First-principles data

Q: What does r2SCAN give for an O atom (bonded to 2 Ga and 1 Zn; 3.54 Å from the defect) at interstitial H (charge -1; as a hydroxyl; nearest metals Zn at 2.5 Å, Zn at 2.6 Å, Ga at 2.7 Å, Zn at 2.7 Å and Ga at 2.7 Å) in amorphous Ga-Zn oxide (Ga:Zn = 1:2) (remark: not checked against measurements; a learned potential made the glass; metals trap two of the electrons, and in HSE06 such forms are almost never as stable as charge +1; includes a lasting rearrangement of the glass; without the cell's charged background, about 0.2 eV higher per unit of positive charge; with the core hole its sign may differ)?
A: The O 1s XPS binding energy shift (initial-state approximation) referenced to the mean of all O sites in the defect-free film is -0.06 eV and the initial-state O 1s core-level shift (CLS) from the same atom's binding energy in the pristine structure is -0.33 eV.

Q: What does r2SCAN give for an O atom (bonded to 4 In; 3.97 Å from the defect) at interstitial H (charge -1; as H on metal; nearest metals In at 1.8 Å, Ga at 2.9 Å, Ga at 3.0 Å, Ga at 3.2 Å and Ga at 3.3 Å) in indium gallium oxide (amorphous, 1 In per 1 Ga) (remark: such values missed their lab check; a learned potential made the glass; usually not the lowest form at this charge)?
A: The C_Q (e²qQ/h) of ¹⁷O is 0.53 MHz and the quadrupolar asymmetry parameter η_Q is 0.69.

Q: What does RPBE//rev-vdW-DF2 give for the reaction SiCH3* → CH3* + Si* on Si-terminated IrSi(011) (axes b < a < c) precovered with 12.7 Si per nm² (1.57 nm² cell) (remark: the surface itself rearranges)?
A: The intrinsic activation energy of the surface step, from the adsorbed reactant is 1.68 eV and the reverse barrier height, E_b,rev, from products at infinite separation on the surface is 2.01 eV.

Task: estimate the G0W0 from r2SCAN + r2SCAN+rVV10 relaxation energies result for titanium in an interstitial position (Ti_i) in alpha-Bi2Se3 (remark: a lower state may be missing; spin-orbit coupling matters here, and is left out; less sure for a partly filled d or f shell; a charge may not be stable; not converged with the cell's size; not checked against measurements).
Answer: transition level ε(+4/+3) measured from the VBM 0.36 eV

Task: estimate the RPBE//rev-vdW-DF2 result for the bond-scission step acac(ad) → CH3C(O)CHC(CH2)O(ad) + H(ad) on the Rh(100) facet (acac: acetylacetonate).
Answer: intrinsic activation energy of the surface step, from the adsorbed reactant 0.65 eV

Q: What does r2SCAN+rVV10 give for the reaction Ta-O + CH3OH → Ta-OCH3 + H-O of one molecule with one Ta-O bond in vitreous Ta2O5 (transition-state structure, one representative bond of initial length 2.03 Å between the attacked Ta (bound to 6 O) and the departing O (bound to 3 Ta, at 130° and 135° to the bond)) (remark: a learned potential made the glass; other bonds change too; the attacked bond doesn't fully break)?
A: The imaginary-mode wavenumber with the rest of the host held rigid is 257 1/cm, the distance of the departing oxygen atom from the attacked tantalum atom is 2.03 Å, the distance from the molecule-derived O to the attacked Ta site is 2.39 Å, the distance between the O of the molecule and the transferred H is 1.06 Å and the distance between the leaving-group oxygen and the transferring hydrogen is 1.41 Å.

Q: What does r2SCAN ΔSCF on r2SCAN+rVV10 geometries give for a surface Ta atom (bonded to 5 N, and to Cl and Mo of the adsorbate; 0.4 Å below the adsorbate-free surface's top heavy atom) beside intact adsorbed MoOCl4 on bare cubic TaN(100), distorted (coverage 0.65 per nm²) (remark: its lab check passed, but had no case like this; the thin slab distorts; the surface is metastable, as it has a lower form; partly dissociated, with a bond stretched by over 18%; the slab is probably too thin, so it may be 0.4 eV off; at best metastable, as a reacted form is lower)?
A: The Ta 4f7/2 relative binding energy (substrate line set to zero) is 0.14 eV, the initial-state contribution to the Ta 4f7/2 core-level shift relative to the substrate peak is 0.00 eV and the screening component of the substrate-referenced tantalum 4f7/2 binding-energy shift is 0.14 eV.

Q: What does r2SCAN give for an In atom (with a share of the trapped electrons; neighbours O at 2.11, 2.25, 2.40 and 2.42 Å; nearest metal Ga at 2.63 Å; 1.39 Å from the defect) at an O vacancy with one H 3.9 Å away (charge -1; as H on metal; the missing O was bonded to 1 In and 2 Ga; the metals nearest to the vacant site are In at 1.4 Å, Ga at 1.7 Å, Zn at 2.2 Å, Ga at 2.8 Å and Zn at 3.6 Å) in amorphous In-Ga-Zn oxide (In:Ga:Zn = 1:2:1) (remark: not checked against measurements; a learned potential made the glass; metals trap two of the electrons, and in HSE06 such forms are almost never as stable as charge +1; without the cell's charged background, about 0.2 eV higher per unit of positive charge; with the core hole its sign may differ)?
A: The In 1s XPS binding energy shift (initial-state approximation) referenced to the mean of all In sites in the defect-free film is 0.60 eV and the initial-state In 1s core-level shift (CLS) from the same atom's binding energy in the pristine structure is -0.09 eV.